First-principles data

Compound & Symmetry & Case & Theory & Remark & Result \\
\hline
triclinic MgCu$_2$Zn$_{10}$ & #2 & neutral Zn vacancy (VZn) (14-fold site), 26-atom cell & DFT-HSE06 & - & density of states within about 0.4 eV of the Fermi level 0.240 states/eV per atom \\
rhombohedral CaPd$_3$Au$_2$ & #166 & (0001)-oriented surface, 7.0 Å film & DFT-PBEsol & - & surface energy 1.18 J/m² \\
K2LiGaF6 & Fm-3m & Zn substituting for Ga, 1 in 4 & DFT-HSE06 & doubtful: the run may have ended in a false, metastable or unconverged electronic or spin state & computed widest gap near the Fermi level 7.358 eV; computed gap between filled and empty levels 1.014 eV \\
tetragonal Zr$_5$C$_2$N$_3$ & #139 & (110)-oriented surface, 4.6 Å film & DFT (LDA) & doubtful: it includes the strain energy of another functional's geometry & surface energy 1.98 J/m² \\